* GaP (space group F-43m), perfect screw dislocation, Burgers vector 1/2⟨110⟩, line along ⟨110⟩, core structure: shuffle set, in the middle of a six-membered ring, dipole array with cores 19 Å apart: dielectric-dependent r2SCAN hybrid on r2SCAN geometries (remark: the same calculation in r2SCAN missed its lab check; the lowest core is split in two, so its energy depends on the cell) relative core energy ΔE_core (vs the r2SCAN ground-state core) 0.089 eV/Å